DFT results

Compound; Space group; System; Theory; Remark; Electric quadrupole interaction constant eQV_zz/h of O-17 [MHz]; Local spin population from Voronoi analysis [electrons]
monoclinic HfO2; P21/c; niobium–nitrogen defect pair (Nb_{Hf}–N_{i}), charge +1, spin 1/2, about C1 symmetry, nucleus: O with 4 Hf at 2.13 to 2.29 Å, 2.79 Å from the atom with the most spin; r²SCAN on HSE06 geometries; this charge is never the stable one; -0.78; 0.013